Q: What does SevenNet-0 (machine-learned potential) give for a V_Zn⁰ center (site 3 of 3) in Zn4La (space group Cmcm) (30-atom cell, Zn-rich) (remark: doubtful: it relaxed to a cell whose proportions differ from the given one's by over 8%)?
A: The formation energy E_f is 0.8 eV.

Task: estimate the r²SCAN result for a Ni_V⁰ center in NiV (space group P4/nmm) (32-atom cell, Ni-rich).
Answer: formation energy E_f 0.5 eV

Q: What does r²SCAN give for a neutral Co-on-S antisite in Ti3CoS6 (space group R-3) (30-atom cell, from the pure elements) (remark: doubtful: the cells may be in different spin or electronic states, so their differences needn't come from the stated change)?
A: The formation energy E_f is 2.5 eV.

Q: What does MS-B86bl give for a V_Pb⁰ center (site 1 of 2) in Ti3Pb2SrO9 (space group Pm) (30-atom cell, from the pure elements) (remark: doubtful: it includes the strain energy of another functional's geometry)?
A: The formation energy E_f is 3.6 eV.

Q: What does GGA-PBEsol give for a neutral O vacancy in FrHO (space group Cmc21) (36-atom cell, from the pure elements)?
A: The formation energy E_f is 3.8 eV.

Task: estimate the PET-OMat-S (machine-learned potential) result for a V_Zn⁰ center (8-fold site) in InZn3Y4 (space group R-3m) (32-atom cell, from the pure elements).
Answer: formation energy E_f 1.5 eV

Task: estimate the GGA-PBEsol result for a V_S⁰ center in Y4Se3S (space group Pm-3m) (32-atom cell, from the pure elements).
Answer: formation energy E_f 4.1 eV

Task: estimate the LDA result for a neutral Al-on-Co antisite in CoAl5 (space group I4/mcm) (24-atom cell, Co-rich) (remark: doubtful: it includes the strain energy of another functional's geometry).
Answer: formation energy E_f 3.3 eV

Task: estimate the HSE result for a neutral F interstitial in HgZnSe2 (space group Pmn21) (32-atom cell, from the pure elements) (remark: doubtful: it includes the strain energy of another functional's geometry).
Answer: formation energy E_f -1.0 eV

Task: estimate the r²SCAN result for a V_Co⁰ center in Al4CuNiCo2 (space group P4/mmm) (32-atom cell, from the pure elements).
Answer: formation energy E_f 1.0 eV

Task: estimate the HSE result for a Ni_W⁰ center in NiPtRhW (space group I-4m2) (32-atom cell, from the pure elements) (remark: doubtful: it includes the strain energy of another functional's geometry).
Answer: formation energy E_f 1.4 eV

Q: What does GGA-PBEsol give for a V_Ni⁰ center (site 1 of 3) in Ni7W (space group P-6m2) (24-atom cell, W-rich)?
A: The formation energy E_f is 1.5 eV.

Task: estimate the HSE result for a V_P⁰ center (site 5 of 7) in Al3In4P7 (space group R3m) (42-atom cell, from the pure elements) (remark: doubtful: it includes the strain energy of another functional's geometry).
Answer: formation energy E_f 2.8 eV

Task: estimate the r²SCAN result for a neutral Li interstitial in CoC6N6H3 (space group P-31m) (32-atom cell, from the pure elements).
Answer: formation energy E_f -0.9 eV

Q: What does HSE give for a neutral N interstitial in Zr8N7 (space group C2/m) (30-atom cell, Zr-rich) (remark: doubtful: it includes the strain energy of another functional's geometry)?
A: The formation energy E_f is 0.7 eV.

Q: What does HSE give for a Sc_Ir⁰ center (4-fold site) in Ir5Sc2B2Si (space group P4/mbm) (40-atom cell, from the pure elements) (remark: doubtful: it includes the strain energy of another functional's geometry)?
A: The formation energy E_f is 1.9 eV.

Task: estimate the WC result for a neutral Te vacancy in Ti3Te (space group Pm-3n) (32-atom cell, Ti-rich) (remark: doubtful: it includes the strain energy of another functional's geometry).
Answer: formation energy E_f 3.1 eV

Q: What does GGA-PBEsol give for a neutral Cu interstitial in Y3Sc5N8 (space group C2/m) (32-atom cell, from the pure elements)?
A: The formation energy E_f is 4.3 eV.

Task: estimate the r²SCAN result for a Vac_S⁰ center (site 3 of 4) in VTi2ZrS8 (space group P-1) (36-atom cell, from the pure elements).
Answer: formation energy E_f 1.5 eV

Task: estimate the r²SCAN+SOC result for a V_As⁰ center in CdSiAs2 (space group P-4m2) (32-atom cell, from the pure elements) (remark: doubtful: it includes the strain energy of another functional's geometry).
Answer: formation energy E_f 1.2 eV

Task: estimate the optB88-vdW result for a N_C⁰ center in Hf3CN2 (space group P-1) (24-atom cell, from the pure elements) (remark: doubtful: it includes the strain energy of another functional's geometry).
Answer: formation energy E_f -1.6 eV

Q: What does SG4 give for a neutral Sb vacancy in BaAuSb (space group P63/mmc) (24-atom cell, from the pure elements)?
A: The formation energy E_f is 2.7 eV.

Q: What does AM05 give for a Nb_i⁰ center in NbTiBa2O6 (space group P4/mmm) (30-atom cell, from the pure elements) (remark: doubtful: it includes the strain energy of another functional's geometry)?
A: The formation energy E_f is 6.5 eV.

Task: estimate the HSE result for a Mn_i⁰ center in Au7Mn (space group I4/mmm) (32-atom cell, Au-rich) (remark: doubtful: it includes the strain energy of another functional's geometry).
Answer: formation energy E_f 4.0 eV